AlH(CH3)2(ads) → Al(CH3)2(ads) + H(ads) on Al-terminated RuAl(100) by r2SCAN+rVV10//rev-vdW-DF2 (remark: this method puts whole depositions too far uphill) => energy of reaction with all species adsorbed separately 1.06 eV
the reaction Al(CH3)* → Al* + CH3* on Al/Ni-terminated NiAl(110) by optB88-vdW//rev-vdW-DF2 (remark: this method puts whole depositions too far uphill) => energy of reaction with all species adsorbed separately 1.33 eV